Computed values

1. H<sub>2</sub>O<sub>2</sub> adsorbed at the a-HfO<sub>2</sub> surface with an F density of 6.7 per nm², coverage 0.84 per nm², intact: HSE06-D3//r²SCAN+rVV10 (remark: not checked against measurements; one small patch, and a learned potential made the glass; the surface is metastable, as it has a lower form; a bond of the surface opens) adsorption energy, negative when adsorption is favourable -1.13 eV
2. HfCp(NMe2)3 adsorbed on Si(100)-(2×1), with one NH2 and one H on each dimer, and every NH2 on the same side of the row, coverage 0.85 per nm², intact: r²SCAN+rVV10 (remark: not checked against measurements) adsorption energy, negative when adsorption is favourable -0.77 eV
3. AlCl3* on Al/Ni-terminated NiAl(110) precovered with 3.2 PF3/nm², 0.94 nm² cell: RPBE//rev-vdW-DF2 (remark: the same calculation in rev-vdW-DF2 missed its lab check on clean surfaces) surface binding energy of the adsorbate, E<sub>b</sub> (negative if bound) 0.36 eV, ΔE<sub>ads</sub> relative to the clean surface (positive = weaker adsorption) 1.14 eV
4. HCl adsorbed on Ni/Si-terminated NiSi(111) precovered with 2.6 H per nm², 1.16 nm² cell: r²SCAN+rVV10//rev-vdW-DF2 (remark: the same calculation in rev-vdW-DF2 missed its lab check on clean surfaces) surface binding energy of the adsorbate, E<sub>b</sub> (negative if bound) -0.24 eV, ΔE<sub>ads</sub> relative to the clean surface (positive = weaker adsorption) 0.06 eV